Simulation summary

Compound & Symmetry & Case & Method & Formation energy per atom [eV per atom] \\
\hline
Co$_{5}$Se$_{4}$I$_{2}$ & P$\bar{4}$m2 & - & r2SCAN+rVV10 & -0.26 \\
BaHgO$_{2}$ & P6$_{3}$/mmc & - & DFT-r2SCAN & -1.76 \\
pyrochlore thallium metaniobate & - & - & DFT-r2SCAN & -2.32 \\
K6AsI3 & R-3 & - & DFT-PBE & -0.99 \\
Ba$_{2}$CeO$_{4}$ & Pbam & - & DFT-r2SCAN & -3.25 \\
Cs4BSe2I3 & P-62m & no spin & DFT-r2SCAN & -1.38 \\
NaLi$_{2}$N & P6$_{3}$/mmc & - & DFT-r2SCAN & -0.09 \\
Be$_{2}$NF & R$\bar{3}$m & - & DFT-r2SCAN & -2.03 \\
NbRh$_{3}$ & Pm$\bar{3}$m & - & DFT-PBE & -0.54 \\
Ba$_{3}$Au$_{2}$H$_{8}$ & I4/mmm & - & DFT-r2SCAN & -0.44 \\
GdZnCl$_{5}$ & P4/n & - & DFT-r2SCAN & -2.05 \\
LiHf$_{2}$Mo & Fm$\bar{3}$m & - & DFT-r2SCAN & 0.08 \\
Ti2TaNb & F-43m & - & DFT-PBE & 0.05 \\
U$_{2}$Be & P6/mmm & - & DFT-r2SCAN & -0.03 \\
Mn$_{2}$TeO$_{6}$ & P2 & - & r2SCAN+U & -1.56 \\
Hf$_{3}$Os$_{2}$Ge$_{3}$ & Cmcm & - & DFT-r2SCAN & -0.54 \\
MnPdF4 & Pnc2 & - & r2SCAN+U & -2.18 \\
BaMn$_{2}$H$_{6}$ & P6/mmm & - & DFT-r2SCAN & -0.34 \\
EuGd$_{2}$S$_{4}$ & I$\bar{4}$2d & - & DFT-PBE & -2.13 \\
Ca$_{2}$MgMo$_{3}$O$_{8}$ & C2/m & - & r2SCAN+U & -2.51 \\
Sr$_{3}$Fe$_{2}$O$_{4}$Cl$_{2}$ & I4/mmm & - & r2SCAN+rVV10 & -2.48 \\
Ba4In2O5Cl4 & P4/mmm & - & DFT-r2SCAN & -2.56 \\
Rb$_{2}$TaAgPo$_{4}$ & C2 & - & r2SCAN+rVV10 & -0.50 \\
Cs$_{3}$TaSe$_{4}$ & Pnma & - & DFT-HSE06 & -1.33 \\
double perovskite caesium silver indium bromide & - & - & DFT-r2SCAN & -1.38 \\
praseodymium diphosphide (PrP$_{2}$) & P2$_{1}$/c & - & DFT-PBE & -1.04 \\
Na3EuCl6 & R-3 & - & DFT-r2SCAN & -2.16 \\
Rb$_{2}$Pd$_{3}$Te$_{4}$ & Fmmm & - & DFT-r2SCAN & -0.73 \\
Ac$_{2}$NiPdO$_{6}$ & P2$_{1}$/c & - & r2SCAN+rVV10 & -2.42 \\
YCo3Ni2 & P6/mmm & - & DFT-PBEsol & -0.18 \\
Y$_{2}$SnBr$_{2}$ & P$\bar{3}$m1 & non-spin-polarized & DFT-r2SCAN & -1.55 \\
NiFe$_{2}$TiO$_{6}$ & R3 & - & r2SCAN+U & -2.07 \\